[HSE06 on r2SCAN geometries] amorphous indium gallium zinc oxide with an atomic ratio of In:Ga:Zn = 2:1:2, Zn atom (bonded to 4 O; 3.64 Å from the defect) at an O vacancy with one H 3.5 Å away (charge -1; as H on metal; the missing O was bonded to 1 In, 1 Ga and 1 Zn; the metals nearest to the vacant site are Zn at 1.7 Å, In at 1.9 Å, In at 2.4 Å, Zn at 3.3 Å and In at 3.4 Å) (remark: such values missed their lab check; a learned potential made the glass; it may ionize in a larger cell; metals trap two of the electrons, and in HSE06 such forms are almost never as stable as charge +1): quadrupole coupling C_Q of ⁶⁷Zn = 26.5 MHz
[LAK on r2SCAN geometries] a-InZnO (In:Zn = 1:5), Zn atom (bonded to 4 O; 3.76 Å from the defect) at an O vacancy holding one H (charge +1; as H on metal; the missing O was bonded to 4 Zn; nearest metals Zn at 1.9 Å, Zn at 1.9 Å, Zn at 2.1 Å, Zn at 2.6 Å and Zn at 3.2 Å) (remark: such values missed their lab check; a learned potential made the glass): quadrupole coupling C_Q of ⁶⁷Zn = 10.2 MHz
[LAK on r2SCAN geometries] a-InZnO (In:Zn = 1:2), Zn atom (with a share of the trapped electrons; neighbours O at 1.94, 1.99 and 2.17 Å; nearest metal Zn at 2.44 Å; 1.83 Å from the defect) at an O vacancy holding one H (charge -1; as H on metal; the missing O was bonded to 4 Zn; nearest metals Zn at 1.8 Å, Zn at 1.8 Å, Zn at 2.0 Å, Zn at 2.1 Å and Zn at 2.9 Å) (remark: such values missed their lab check; a learned potential made the glass; it may ionize in a larger cell; metals trap two of the electrons, and in HSE06 such forms are almost never as stable as charge +1): quadrupole coupling C_Q of ⁶⁷Zn = -22.7 MHz, field-gradient asymmetry η = 0.78
[r2SCAN] amorphous indium gallium zinc oxide with an atomic ratio of In:Ga:Zn = 5:1:6, Zn atom (with a share of the trapped electrons; neighbours O at 1.87, 2.04 and 2.10 Å; nearest metal In at 2.52 Å; 3.88 Å from the defect) at interstitial H (charge -1; as a hydroxyl; nearest metals Zn at 2.3 Å, Zn at 2.6 Å, In at 2.7 Å, In at 2.9 Å and In at 2.9 Å) (remark: such values missed their lab check; a learned potential made the glass; it may ionize in a larger cell; metals trap two of the electrons, and in HSE06 such forms are almost never as stable as charge +1; includes a lasting rearrangement of the glass): quadrupole coupling C_Q of ⁶⁷Zn = -22.8 MHz, field-gradient asymmetry η = 0.77
[r2SCAN] a-GaZnO (Ga:Zn = 1:1), Zn atom (bonded to 4 O; 3.86 Å from the defect) at interstitial H (charge -1; as a hydroxyl; nearest metals Zn at 2.2 Å, Zn at 2.3 Å, Zn at 2.4 Å, Zn at 2.5 Å and Zn at 2.8 Å) (remark: such values missed their lab check; a learned potential made the glass; metals trap two of the electrons; includes a lasting rearrangement of the glass): quadrupole coupling C_Q of ⁶⁷Zn = -17.9 MHz, field-gradient asymmetry η = 0.18
[HSE06 on r2SCAN geometries] amorphous indium gallium zinc oxide with an atomic ratio of In:Ga:Zn = 1:3:2, Zn atom (bonded to 4 O at 1.86 to 2.01 Å), quenched, defect-free, sample ID 6 (remark: such values missed their lab check; a learned potential made the glass): quadrupole coupling C_Q of ⁶⁷Zn = -24.4 MHz
[HSE06 on r2SCAN geometries] a-GaZnO (Ga:Zn = 1:5), Zn atom (bonded to 4 O at 1.90 to 2.01 Å), quenched, defect-free, sample ID 4 (remark: such values missed their lab check; a learned potential made the glass; the sign means little, as η is near 1): quadrupole coupling C_Q of ⁶⁷Zn = -12.0 MHz
[LAK on r2SCAN geometries] amorphous indium gallium zinc oxide with an atomic ratio of In:Ga:Zn = 2:1:3, Zn atom (bonded to 4 O; 3.62 Å from the defect) at interstitial H (charge +1; as a hydroxyl; nearest metals Zn at 2.6 Å, Ga at 2.8 Å, In at 2.8 Å, In at 2.8 Å and Ga at 2.9 Å) (remark: such values missed their lab check; a learned potential made the glass; includes a lasting rearrangement of the glass): quadrupole coupling C_Q of ⁶⁷Zn = -28.7 MHz
[LAK on r2SCAN geometries] amorphous indium gallium zinc oxide with an atomic ratio of In:Ga:Zn = 1:4:1, Zn atom (bonded to 4 O; 3.06 Å from the defect) at interstitial H (charge +1; as a hydroxyl; nearest metals Ga at 2.4 Å, Ga at 2.4 Å, Zn at 2.4 Å, Ga at 2.8 Å and Zn at 3.1 Å) (remark: such values missed their lab check; a learned potential made the glass): quadrupole coupling C_Q of ⁶⁷Zn = 18.4 MHz
[LAK on r2SCAN geometries] amorphous indium gallium zinc oxide with an atomic ratio of In:Ga:Zn = 1:1:4, Zn atom (bonded to 5 O; 3.84 Å from the defect) at interstitial H (charge -1; as H on metal; nearest metals Zn at 1.7 Å, In at 2.0 Å, Zn at 2.8 Å, In at 3.3 Å and Zn at 3.4 Å) (remark: such values missed their lab check; a learned potential made the glass; usually not the lowest form at this charge): quadrupole coupling C_Q of ⁶⁷Zn = -18.9 MHz
[HSE06 on r2SCAN geometries] amorphous InGaZnO4 of low density (5.24 g/cm³), Zn atom (bonded to 4 O; 3.27 Å from the defect) at an O vacancy holding one H (charge -1; as H on metal; the missing O was bonded to 1 In, 1 Ga and 1 Zn; nearest metals Ga at 1.5 Å, Zn at 1.7 Å, In at 2.3 Å, Zn at 3.0 Å and Zn at 3.3 Å) (remark: such values missed their lab check; a learned potential made the glass; it may ionize in a larger cell; metals trap two of the electrons, and in HSE06 such forms are almost never as stable as charge +1): quadrupole coupling C_Q of ⁶⁷Zn = 20.3 MHz
[LAK on r2SCAN geometries] a-InZnO (In:Zn = 1:1), Zn atom (bonded to 4 O; to 5 O without the defect; 2.21 Å from the defect) at an O vacancy (charge +2; the missing O was bonded to 3 In and 1 Zn; nearest metals In at 2.0 Å, Zn at 2.2 Å, In at 2.4 Å, In at 2.5 Å and In at 3.5 Å) (remark: such values missed their lab check; a learned potential made the glass): quadrupole coupling C_Q of ⁶⁷Zn = 21.3 MHz
[r2SCAN] a-InZnO (In:Zn = 2:1), Zn atom (bonded to 5 O at 1.98 to 2.12 Å), quenched, defect-free, sample ID 5 (remark: such values missed their lab check; a learned potential made the glass): quadrupole coupling C_Q of ⁶⁷Zn = 8.1 MHz, field-gradient asymmetry η = 0.25
[LAK on r2SCAN geometries] amorphous indium gallium zinc oxide with an atomic ratio of In:Ga:Zn = 1:1:2, Zn atom (bonded to 5 O; 2.77 Å from the defect) at interstitial H (charge -1; as a hydroxyl; nearest metals Zn at 2.5 Å, Ga at 2.5 Å, Zn at 2.6 Å, Ga at 2.7 Å and Zn at 2.8 Å) (remark: such values missed their lab check; a learned potential made the glass; metals trap two of the electrons, and in HSE06 such forms are almost never as stable as charge +1; includes a lasting rearrangement of the glass): quadrupole coupling C_Q of ⁶⁷Zn = 22.4 MHz
[HSE06 on r2SCAN geometries] a-GaZnO (Ga:Zn = 2:1), Zn atom (bonded to 4 O; 3.28 Å from the defect) at interstitial H (charge -1; as H on metal; nearest metals Ga at 1.6 Å, Zn at 2.1 Å, Ga at 2.3 Å, Ga at 2.9 Å and Ga at 3.1 Å) (remark: such values missed their lab check; a learned potential made the glass; usually not the lowest form at this charge; includes a lasting rearrangement of the glass): quadrupole coupling C_Q of ⁶⁷Zn = 30.0 MHz
[HSE06 on r2SCAN geometries] amorphous Ga-Zn oxide (Ga:Zn = 1:2), Zn atom (bonded to 3 O; to 4 O without the defect; 2.22 Å from the defect) at an O vacancy (charge 0; the missing O was bonded to 4 Zn; nearest metals Zn at 1.5 Å, Zn at 1.6 Å, Zn at 1.9 Å, Zn at 2.2 Å and Zn at 3.1 Å) (remark: such values missed their lab check; a learned potential made the glass): quadrupole coupling C_Q of ⁶⁷Zn = 37.6 MHz
[LAK on r2SCAN geometries] a-InZnO (In:Zn = 1:3), Zn atom (bonded to 4 O; 3.29 Å from the defect) at two interstitial H from a split H2 (charge 0; as one H on metal and a hydroxyl; the metals nearest to either H are Zn at 1.6 Å, Zn at 1.7 Å, Zn at 2.5 Å, Zn at 2.5 Å and In at 2.7 Å) (remark: such values missed their lab check; a learned potential made the glass; includes a lasting rearrangement of the glass): quadrupole coupling C_Q of ⁶⁷Zn = 21.5 MHz
[r2SCAN] amorphous indium gallium zinc oxide with an atomic ratio of In:Ga:Zn = 1:3:6, Zn atom (neighbours O at 1.96, 1.98 and 2.05 Å; H at 1.58 Å; nearest metal Zn at 2.87 Å; 1.58 Å from the defect) at interstitial H (charge -1; as H on metal; nearest metals Zn at 1.6 Å, In at 2.2 Å, Zn at 2.6 Å, Ga at 2.7 Å and Ga at 3.1 Å) (remark: such values missed their lab check; a learned potential made the glass; usually not the lowest form at this charge; includes a lasting rearrangement of the glass): quadrupole coupling C_Q of ⁶⁷Zn = 24.5 MHz, field-gradient asymmetry η = 0.50
[LAK on r2SCAN geometries] a-GaZnO (Ga:Zn = 5:1), Zn atom (bonded to 4 O; 3.65 Å from the defect) at interstitial H (charge +1; as a hydroxyl; nearest metals Ga at 2.4 Å, Ga at 2.5 Å, Ga at 2.9 Å, Ga at 3.0 Å and Ga at 3.0 Å) (remark: such values missed their lab check; a learned potential made the glass): quadrupole coupling C_Q of ⁶⁷Zn = -20.8 MHz
[HSE06 on r2SCAN geometries] amorphous In-Ga-Zn oxide (In:Ga:Zn = 3:1:2), Zn atom (bonded to 4 O; 2.83 Å from the defect) at interstitial H (charge +1; as a hydroxyl; nearest metals Zn at 2.4 Å, Zn at 2.5 Å, Zn at 2.7 Å, Zn at 2.8 Å and Ga at 3.1 Å) (remark: such values missed their lab check; a learned potential made the glass): quadrupole coupling C_Q of ⁶⁷Zn = -14.6 MHz
[r2SCAN] amorphous In-Ga-Zn oxide (In:Ga:Zn = 1:2:1), Zn atom (bonded to 4 O; 1.57 Å from the defect) at an O vacancy (charge 0; the missing O was bonded to 1 In and 2 Zn; nearest metals Zn at 1.6 Å, In at 1.6 Å, Zn at 1.9 Å, Ga at 3.4 Å and Ga at 3.6 Å) (remark: such values missed their lab check; a learned potential made the glass): quadrupole coupling C_Q of ⁶⁷Zn = 22.3 MHz, field-gradient asymmetry η = 0.46
[HSE06 on r2SCAN geometries] amorphous In-Ga-Zn oxide (In:Ga:Zn = 5:1:3), Zn atom (bonded to 4 O; 2.59 Å from the defect) at interstitial H (charge +1; as a hydroxyl; nearest metals Zn at 2.4 Å, Ga at 2.4 Å, In at 2.4 Å, In at 2.5 Å and Zn at 2.6 Å) (remark: such values missed their lab check; a learned potential made the glass): quadrupole coupling C_Q of ⁶⁷Zn = -19.4 MHz